DFT results

## fluorinated beta-Ga₂O₃(010), 11.6 F/nm², ligand transfer F* + HI → I* + HF, which hands I to a top Ga atom (originally bonded to 3 F and 2 O), cell area 1.37 nm²
rev-vdW-DF2//r2SCAN+rVV10 results
remark: r2SCAN+rVV10 missed its lab check on barriers; a higher saddle may lie on the way; the saddle covers only a later part of the step; the saddle covers only part of the step; the saddle may be that of another motion; the surface is metastable, as it has a lower form
E_a,rev (from the adsorbed products): 0.50 eV

## ZrO₂(1̄11) (monoclinic, fluorinated surface, 18.0 F/nm²), ligand transfer F* + Hacac → acac* + HF, which hands acac to a top Zr atom (originally bonded to 5 F and 3 O), cell area 1.33 nm²
r2SCAN+rVV10 results
remark: this method missed its lab check on barriers; other bonds change too; the barrier may be largely the molecule's release from another site; the starting site has a lower form; the surface is metastable, as it has a lower form
E_a,rev (from the adsorbed products): 0.68 eV
overall barrier height with desorption, max(E_j − E_i) for state j after state i: 1.14 eV

## otherwise clean Ge(001)-(2×1) surface, reaction SiH2* → SiH* + H* (decomposition of an adsorbed fragment; the group's H moves to a surface Ge atom that is bonded to its site) bridging neighbouring atoms of two dimers in one row (Ge and Sn), surface supercell of 2.56 nm²
r2SCAN+rVV10 results
remark: this method missed its lab check on barriers; other bonds change too; the surface rearranged as it relaxed
reverse activation barrier E_a(rev): 0.22 eV

## amorphous InGaZnO4 with 6.9 OH per nm², etch step *In + *OH + HF(g) → *In-F + H2O(g) (HF turning OH into H2O, with its F going to In), 1.16 nm² cell
ωB97M-V//r2SCAN+rVV10 results
remark: not checked against measurements; a higher saddle may lie on the way; one patch of a glass that a learned potential made; the saddle covers only a later part of the step; the saddle covers only part of the step; the surface is metastable, as it has a lower form
E_a,rev (from the adsorbed products): 0.13 eV

## O dangling bond (backed by one Si) near the interface of SiO2 on Si(001), 3.8 Å into the amorphous SiO2 from interface 1, total charge 0, reaction: O-H + H′2 → O-H′ + HH′
HSE06 hybrid DFT results
remark: one path at one site in one model; this method missed its lab check
backward barrier: 2.88 eV

## 2×1-reconstructed Si(001) with rebonded SB steps and no spectator adsorbates, reaction H* + H* → H2(g) (recombinative desorption) at the two atoms of the upper terrace's last dimer (Ge-H and Ge-H), surface supercell of 4.73 nm²
HSE06-D3(BJ)//r2SCAN+rVV10 results
remark: r2SCAN+rVV10 missed its lab check on barriers; a structure isn't fully relaxed; the steps were kept buckled, though a level form with spins is lower in some methods
activation energy of the reverse reaction starting from the adsorbed products: 0.78 eV

## As dangling bond with one As, one Ga and one In back-bond near the Al₂O₃/As-terminated In₀.₅Ga₀.₅As(001) interface, 1.4 Å into the In0.5Ga0.5As from interface 2, the lower As-terminated (001) face of In0.5Ga0.5As against Al2O3, total charge 0, reaction: among the atoms of As• + HF, a step that breaks As-H and forms As-H
r2SCAN meta-GGA results
remark: one path at one site in one model; a more direct path may be much lower; more than one step, with one saddle converged; the products have a lower arrangement; not checked against measurements
backward barrier: 2.08 eV

## clean wurtzite ZnO(101̄0) surface, ligand transfer O* + Htfac → O-H* + tfac* (tfac = trifluoroacetylacetonate), which hands tfac to a top Zn atom (originally bonded to 3 O), cell area 1.34 nm²
RPBE//r2SCAN+rVV10 results
remark: not checked against measurements; a higher saddle may lie on the way; a lower path may exist; the saddle covers only a later part of the step; the saddle covers only part of the step; the saddle may be that of another motion
barrier height for the reverse reaction: 0.52 eV

## missing O atom near the interface of amorphous HfO₂ with amorphous InGaZnO₄, 2.4 Å into the amorphous InGaZnO4 from interface 1, total charge +1, reaction: H in the O vacancy → the vacancy + H on a nearby anion
HISS results
remark: one path at one site in one model; the products have a lower arrangement; not checked against measurements
backward barrier: 0.58 eV
E_FS − E_IS: 0.89 eV

## SiO2 on Si0.75Ge0.25(001) strained to Si, Si dangling bond (backed by two Si and one Ge, a model of the Pb1 centre) near the interface, 1.0 Å into the Si0.75Ge0.25 from interface 1, total charge +1, reaction: Si-H + H on an anion → bare Si + H2
r2SCAN meta-GGA results
remark: one path at one site in one model; the H2 is bound to the site; the same calculation in HSE06 missed its lab check
backward barrier: 0.10 eV

## dangling bond on a Si atom with two Si-Ge bonds and one Si-O bond near the interface of a HfO₂/SiO₂ gate stack on Si₀.₇₅Ge₀.₂₅(001) pseudomorphically strained to Si, 0.4 Å into the Si0.75Ge0.25 from interface 4, the lower (001) face of Si0.75Ge0.25 against SiO2, total charge 0, reaction: Si-H + H′2 → Si-H′ + HH′
RPBE results
remark: one path at one site in one model; the same calculation in HSE06 missed its lab check
backward barrier: 2.32 eV

## Mo(110) surface, no adsorbates or surface termination groups, reaction WCl4* → WCl3* + Cl* (further dissociation; following WCl5 → WCl4* + Cl*; the grafted W is bonded to four Mo of the surface), surface supercell of 1.12 nm²
rev-vdW-DF2//r2SCAN+rVV10 results
remark: not checked against measurements; other bonds change too
reverse activation barrier E_a(rev): 0.59 eV

## chlorinated monoclinic HfO2(-111), with 9.2 Cl per nm², ligand transfer Cl* + BBr3 → Br* + BClBr2, which hands Br to a top Hf atom (originally bonded to 4 O and 3 Cl), 1.31 nm² cell
rev-vdW-DF2//r2SCAN+rVV10 results
remark: r2SCAN+rVV10 missed its lab check on barriers; a far lower form of the product probably exists; a lower path may exist; includes the strain of a crowded layer
E_a,rev (from the adsorbed products): 1.42 eV

## regular Zn–O bond near the interface between amorphous InGaZn₄O₇ and amorphous Al₂O₃ on top of it, 0.2 Å into the amorphous Al2O3 from interface 1, total charge 0, reaction: among the atoms of Zn-O + HF, a step that breaks Zn-O, O-H, O-Al, Al-O, Al-O, Al-O, Al-O and F-H and forms Ga-O, O-Al, O-Al, O-Al, Al-O, Al-F, Al-O, Al-O, Al-O, Al-F, Al-O and O-H
HSE06 hybrid DFT results
remark: one path at one site in one model; a more direct path may be much lower; an end point may not be fully relaxed; may include a change elsewhere in the stack; more than one step, with one saddle converged; the products have a lower arrangement; not checked against measurements
backward barrier: 0.90 eV

## clean Si(001)-2x1, reaction BH3(g) → BH2* + H* (dissociative adsorption; BH2 goes to the Sb atom and H to the Si atom) at the two atoms of one dimer (bare Si and bare Sb), surface supercell of 2.36 nm²
r2SCAN+rVV10 results
remark: this method missed its lab check on barriers; a higher saddle may lie on the way; other bonds change too
reverse activation barrier E_a(rev): 0.87 eV

## Si(100)(2×1)-H, one H atop each dimer atom, etch step (*Ge)2(*SiH)SiF + HF(g) + H2O(g) → (*Ge)(*SiH)SiF2 + *GeH + H2O(g) (HF breaking the Si-Ge back bond, with H2O as the proton's relay; Ge in place of two of the site's Si neighbours), cell area 1.18 nm²
RPBE//r2SCAN+rVV10 results
remark: r2SCAN+rVV10 missed its lab check on barriers; a higher saddle may lie on the way; the saddle covers only a later part of the step; the saddle covers only part of the step
E_a,rev (from the adsorbed products): 1.23 eV

## α-quartz SiO₂(0001) with 9.7 geminal OH groups per nm², etch step (*O)2SiF2 + HF(g) + H2O(g) → (*O)SiF3 + *OH + H2O(g) (HF breaking the Si-O back bond, with H2O as the proton's relay), cell area 1.44 nm²
HSE06-D3(BJ)//r2SCAN+rVV10 results
remark: r2SCAN+rVV10 missed its lab check on barriers; a higher saddle may lie on the way; a lower path may exist; the saddle covers only a later part of the step; the saddle covers only part of the step
E_a,rev (from the adsorbed products): 0.55 eV

## N DB with two Si back bonds near the Si₃N₄/(001) Si interface, 4.1 Å into the amorphous Si3N4 from interface 2, total charge 0, reaction: N• + H2 → N-H + H
r2SCAN+rVV10 results
remark: one path at one site in one model; the H2 is bound to the site; the released atom ends up bonded, not free; a doubtful saddle; no saddle lies above both ends; a carrier stays in the bands, so the reacting atoms have another charge; not checked against measurements
backward barrier: 0.82 eV

## a regular Hf-O bond near the interface of HfO2 on Si(001), 1.7 Å into the amorphous HfO2 from interface 1, the upper (001) face of Si against HfO2, total charge 0, reaction: among the atoms of Hf-O + H2, a step that breaks Si-O and H-H and forms Si-H, O-Hf and O-H
r2SCAN meta-GGA results
remark: one path at one site in one model; a more direct path may be much lower; an end point may not be fully relaxed; more than one step, with one saddle converged; not checked against measurements
backward barrier: 0.98 eV

## near-interface V_N, Si₃N₄ on the polar faces of GaN, 6.0 Å into the GaN from interface 2, the N face, (000-1), of GaN against Si3N4, total charge +2, reaction: H in the N vacancy → the vacancy + H on a nearby anion
HSE06 hybrid DFT results
remark: one path at one site in one model; the products have a lower arrangement; not checked against measurements
backward barrier: 0.94 eV
E_FS − E_IS: 1.35 eV

## fluorinated anatase TiO2(101), with 5.2 terminal F and 5.2 bridging F per nm², etch step *TiF2 + HF(g) → *TiF2-F + H (on 1 F) (HF splitting its H-F bond), in-plane cell area of 1.16 nm²
r2SCAN+rVV10 results
remark: not checked against measurements; other bonds change too; the product isn't quite the equation's
backward barrier: 0.69 eV

## host O atom near the interface of a-Al₂O₃ on a-InGaZnO₄, 2.4 Å into the amorphous InGaZnO4 from interface 1, total charge +1, reaction: O-H → H on another O, sought towards the channel's middle
HISS results
remark: one path at one site in one model; may include a change elsewhere in the stack; the products have a lower arrangement; not checked against measurements
backward barrier: 0.29 eV
E_FS − E_IS: -0.03 eV

## β-Si3N4(0001) with 6.0 NH2 and 6.0 NH per nm², etch step (*N)2(*NH)Si(NH2) + HF(g) + HF(g) → (*N)2(*NH)SiF + HF(g) + NH3(g) (HF replacing NH2, with a second HF as the proton's relay), 1.50 nm² cell
ωB97M-V//r2SCAN+rVV10 results
remark: r2SCAN+rVV10 missed its lab check on barriers; a higher saddle may lie on the way; the saddle covers only a later part of the step; the saddle covers only part of the step
E_a,rev (from the adsorbed products): 1.44 eV

## GaAs(110), with one OH on each top Ga and one H on each top As, etch step *Ga + *AsH2 + HCl(g) → *Ga-Cl + AsH3(g) (HCl turning AsH2 into AsH3; once the site has reacted with 1 HCl), 1.35 nm² cell
rev-vdW-DF2//r2SCAN+rVV10 results
remark: not checked against measurements; a barrierless path may exist; a higher saddle may lie on the way; a lower path may exist; a surface atom is also pulled from its site; the saddle covers only a later part of the step; the saddle covers only part of the step; the surface is metastable, as it has a lower form
E_a,rev (from the adsorbed products): 0.14 eV

## missing O atom near the interface of amorphous SiO₂ with amorphous InGaZnO₄, 1.3 Å into the amorphous InGaZnO4 from interface 1, total charge +1, reaction: H in the O vacancy → the vacancy + H on a nearby anion
HSE06 hybrid DFT results
remark: one path at one site in one model; the products have a lower arrangement; not checked against measurements
backward barrier: 0.60 eV
E_FS − E_IS: 0.91 eV

## a Si dangling bond (backed by three C) near the interface of SiO2 on the polar faces of 4H-SiC, 0.8 Å into the 4H-SiC from interface 1, the Si face, (0001), of 4H-SiC against SiO2, total charge 0, reaction: Si-Cl + H2O → Si-OH + HCl
r2SCAN+rVV10 results
remark: one path at one site in one model; an end point may not be fully relaxed; the path dips below its end; not checked against measurements
backward barrier: 1.77 eV
E_FS − E_IS: -0.28 eV

## an N dangling bond (backed by two Ga and one Al) near the interface of SiO2 on the polar faces of Al0.25Ga0.75N, 0.8 Å into the Al0.25Ga0.75N from interface 2, the N face, (000-1), of Al0.25Ga0.75N against SiO2, total charge 0, reaction: N• + H2 → N-H + H
RPBE results
remark: one path at one site in one model; not checked against measurements
backward barrier: 0.62 eV

## Ru(0001) at a terrace loading of 4.0 Cl/nm², etch step *RuO3 + *Cl → RuO3Cl(g) (the Ru is an adatom, and takes Cl from the terrace), cell area 1.01 nm²
rev-vdW-DF2//r2SCAN+rVV10 results
remark: not checked against measurements; a higher saddle may lie on the way; a lower path may exist; a structure isn't fully relaxed; the product is barely a minimum
E_a,rev (from the adsorbed products): 0.03 eV

## GaN(101̄0) surface with one OH on every surface Ga atom and one H on every surface N atom, etch step *Ga + *OH + HBr(g) → *Ga-Br + H2O(g) (HBr turning OH into H2O), in-plane cell area of 0.99 nm²
rev-vdW-DF2//r2SCAN+rVV10 results
remark: not checked against measurements; a higher saddle may lie on the way; the saddle covers only a later part of the step; the saddle covers only part of the step
reverse barrier height measured from the adsorbed product state: 0.65 eV

## Ge(111), with one Br on each top Ge atom, etch step (*Ge)2GeBr2 + HBr(g) → (*Ge)GeBr3 + *GeH (HBr breaking the Ge-Ge back bond; once the site has reacted with 1 Br2), 1.25 nm² cell
RPBE//r2SCAN+rVV10 results
remark: r2SCAN+rVV10 missed its lab check on barriers; a barrierless path may exist; a higher saddle may lie on the way; an adsorbed atom starts beneath the surface; includes the strain of a crowded layer; other bonds change too; the saddle covers only a later part of the step; the saddle covers only part of the step
barrier height for the reverse reaction: 1.08 eV

## a Ga dangling bond (backed by three N) near the interface of Al2O3 on Al0.25Ga0.75N(0001), 0.9 Å into the Al0.25Ga0.75N from interface 1, the Ga face, (0001), of Al0.25Ga0.75N against Al2O3, total charge 0, reaction: Ga• + NH3 → Ga-NH2 + H
r2SCAN+rVV10 results
remark: one path at one site in one model; the released atom ends up bonded, not free; not checked against measurements
backward barrier: 0.38 eV

## regular Al-O bond near the interface of amorphous Al2O3 on β-Ga2O3(-201), 1.7 Å into the amorphous Al2O3 from interface 1, total charge 0, reaction: among the atoms of Al-O + H2, a step that breaks Al-O and forms Al-H
RPBE results
remark: one path at one site in one model; a more direct path may be much lower; an end point may not be fully relaxed; not checked against measurements
backward barrier: 0.30 eV